First-principles data

Calculations on Ca2IrRhN2 (No. 47) with DFT-PBEsol yield a minimum optical phonon frequency ω_min at the Γ point (imaginary modes negative) of 83.16 cm⁻¹.
Calculations on SrCuSi (No. 109) with DFT-PBEsol yield a minimum optical phonon frequency ω_min at the Γ point (imaginary modes negative) of 102.2 cm⁻¹.